Simulation summary

When Ta2NSe2 (No. 164) is calculated with r2SCAN, from the Fermi surface, the mean plasma energy ħω_p is 3.89 eV.
When IrYC (No. 131) is calculated with r2SCAN+rVV10, from the Fermi surface, the mean plasma energy ħω_p is 4.89 eV.
We ran r2SCAN, from the Fermi surface on IrTiGe (No. 62) and found that its mean plasma energy ħω_p is 2.62 eV.
We ran r2SCAN+rVV10, from the Fermi surface on BiLuLaO2 (No. 74) and found that its mean plasma energy ħω_p is 1.19 eV.